Simulation summary

| compound | space group | theory | remark | magnetic moment [μB/atom] |
|---|---|---|---|---|
| nickel palladium antimonide Ni₃Pd₆Sb | C2/m | DFT-r2SCAN | the magnetic order is undecided | 0.0 |
| gallium iridium oxide Ga₂IrO₆ | P4₂/mnm | DFT-r2SCAN | - | 0.0 |
| ruthenium niobium oxide RuNb₂O₇ | P2₁ | r2SCAN+rVV10 | - | 0.0 |
| zinc zirconium oxide ZnZrO₃ | Pc | DFT-r2SCAN | - | 0.0 |
| indium germanide InGe₂ | Cmcm | DFT-r2SCAN | - | 0.0 |
| InAl3O6 | Pbca | DFT-r2SCAN | - | 0.0 |
| Ti-Mn-Ir compound Ti₂MnIr | P4/mmm | DFT-r2SCAN | - | 0.0 |
| copper gold selenide CuAu₅Se₃ | P-3m1 | r2SCAN+rVV10 | - | 0.0 |
| Al2VTe4 | P-3m1 | r2SCAN+rVV10 | - | 0.0 |
| olivine-type GeMg₂S₄ | - | r2SCANh | - | 0.0 |
| yttrium platinum chromium oxide YPtCrO₅ | Pna2₁ | r2SCAN+U | - | 0.0 |
| scandium molybdenum nitride ScMo₂N₃ | P6₃/mmc | DFT-r2SCAN | - | 0.0 |
| TlZn2AuO4 | R-3m | DFT-r2SCAN | - | 0.0 |
| platinum copper antimonide Pt₄CuSb₃ | Ibam | r2SCAN+rVV10 | - | 0.0 |
| barium mercury tin telluride BaHgSnTe₄ | Ama2 | r2SCAN+rVV10 | - | 0.0 |
| lithium oxide Li₇O₃ | P6₃/mmc | DFT-r2SCAN | - | 0.0 |
| ordered Sn₀.₅Ge₀.₅Te | Pm | r2SCAN+rVV10 | - | 0.0 |
| bismuth zinc iron oxide BiZnFe₁₁O₁₉ | P6₃mc | r2SCAN+U | - | 0.8 |
| lithium copper nickel oxide LiCuNi₃O₈ | R-3m | r2SCAN+U | - | 0.0 |
| Mn-Ni-Ga compound Mn₂Ni₃Ga | Cmmm | DFT-r2SCAN | - | 1.6 |
| yttrium tungsten nitride Y₂WN₄ | Fd-3m | DFT-r2SCAN | - | 0.0 |
| gold tin molybdenum sulfide Au₂SnMoS₆ | P1 | r2SCAN+rVV10 | - | 0.0 |
| yttrium silver palladium oxide YAg₃PdO₄ | C2/m | DFT-r2SCAN | - | 0.0 |
| lanthanum manganese hafnium oxide LaMnHfO₅ | C2 | r2SCAN+U | the magnetic order is undecided | 0.5 |